{"formula": "InCu2Sc2", "sg": "P4/mbm, No. 127", "case": "(100) surface, t_film = 3.6 Å", "xc": "HSE06", "computed band gap Eg [eV]": 0.00}
{"formula": "CaAg2GeS2Se2", "sg": "C2", "xc": "PBEsol0", "computed band gap Eg [eV]": 1.80}
{"formula": "TaNb4Se2S2", "sg": "C2/m", "xc": "HSE06", "computed band gap Eg [eV]": 0.00}
{"formula": "ZnAu4LaMg2", "sg": "R-3m, No. 166", "xc": "PBEsol", "computed band gap Eg [eV]": 0.00}